formula	space group	system	method	surface energy per unit area [J/m2]
LaAlWO6	P312	(11-20) surface, t_film = 10.1 Å	DFT-PBEsol	1.06